Task: estimate the Boltzmann equation in the hybrid HSE06, with Te's mass set to 16 result for sodalite-type Al6Ca4O12Te (temperature: 300, mass of: Te, mass: 16.0).
Answer: average phonon linewidth-to-frequency ratio at 300 K from the HSE06 Boltzmann transport equation with the mass of one element altered 2.37 % and Γ_4ph/Γ_total of heat-carrying modes (300 K, BTE, HSE06, modified mass for one element) 17.9 %

Q: What does time-dependent r2SCAN give for Y6RuSe5 (space group C2/m)?
A: The energy loss at the strongest EEL peak by time-dependent density functional theory is 16.9 eV.

Task: estimate the DFT (r2SCAN) result for 8H-TaCrBa2O6 (remark: without scattering by spins).
Answer: κph,a (300 K, r2SCAN BTE) 5.92 W/(m·K), lattice thermal cond. κ_latt ∥ b (T = 300 K, r2SCAN, Boltzmann eq.) 5.92 W/(m·K), lattice thermal conductivity along the c axis at 300 K (BTE, r2SCAN) 5.54 W/(m·K), average LTC at 300 K excluding isotope scattering, from r2SCAN Boltzmann transport calculations 5.87 W/(m·K) and largest principal value of the r2SCAN BTE lattice thermal conductivity tensor at 300 K 5.92 W/(m·K)

Q: What does vdW-DF-cx give for Rh7Ir2 (space group P-3m1)?
A: The heat of formation is -0.01 eV atom⁻¹.

Task: estimate the DFT (r2SCAN) result for Ti8ON3 (space group No. 65).
Answer: heat of formation -1.58 eV atom⁻¹

Q: What does Boltzmann equation in r2SCAN give for Sr4OF6 (space group No. 137)?
A: The relative coherence contribution to the lattice thermal conductivity at 300 K (BTE, r2SCAN) is 8.08 %, the anisotropy factor κ_lat(max)/κ_lat(min) at T = 300 K from the BTE with the r2SCAN meta-GGA is 1.07, the minimum principal component of κph(300 K) from the BTE at the r²SCAN level is 4.93 W/(m·K), the mean ratio of phonon line width to phonon frequency at 300 K (DFT-BTE, r2SCAN) is 2.44 % and the mean phonon thermal conductivity at 300 K calculated with the r2SCAN functional is 5.18 W/(m·K).

Q: What does r2SCAN+rVV10 give for barium zinc arsenide (Ba3Zn2As4) (space group No. 12)?
A: The heat of formation is -1.06 eV atom⁻¹.

Task: estimate the phonons alone in r2SCAN, at 300 K result for Ca5Au2 (space group C2/c).
Answer: electronic mean free path ℓ at T = 300 K calculated with r²SCAN 6.3 nm